DFT results

When BaPbCl4 in P21/m is calculated with r²SCAN+rVV10, the static dielectric constant κ is 23.9.

We ran DFT (r2SCAN) on CsRbO2 in Pmmn and found that its static dielectric constant κ is 6.6.

We ran r²SCAN+rVV10 on Be2B3P7O24 in P2 and found that its static dielectric constant κ is 4.8.

When LiBe2F5 in C2/c is calculated with r²SCAN+rVV10, the static dielectric constant κ is 4.0.

We ran DFT (r2SCAN) on CsNa2LuF6 in P21 and found that its static dielectric constant κ is 7.3.

We ran r²SCAN+rVV10 on NaBeF3 (sodium trifluoroberyllate) in P21/c and found that its static dielectric constant κ is 6.1.

We ran DFT (r2SCAN) on BaMg3S4 in Pm and found that its static dielectric constant κ is 7.4.

We ran r²SCAN+rVV10 on Cs2AgNbTe4 in Fddd and found that its static dielectric constant κ is 7.7.

We ran r²SCAN+rVV10 on CsTlCl2 in Fm-3m and found that its static dielectric constant κ is 21.4.

When InF3 (indium fluoride) in R-3c is calculated with DFT (r2SCAN), the static dielectric constant κ is 6.0.

When BaBC3N3 in R-3c is calculated with DFT (r2SCAN), the static dielectric constant κ is 8.9.

We ran DFT-PBEsol on tetragonal LiYO2 in I41/amd and found that its static dielectric constant κ is 30.1.

When LiBaCoH6 in R3m is calculated with DFT (r2SCAN), the static dielectric constant κ is 14.3.

We ran DFT (r2SCAN) on NaAlO2 (sodium aluminate) in P4/nmm and found that its static dielectric constant κ is 6.5.

We ran DFT (r2SCAN) on BaB2O3F2 in P321 and found that its static dielectric constant κ is 18.5.

We ran DFT (r2SCAN) on elpasolite Cs2NaLuF6 and found that its static dielectric constant κ is 7.3.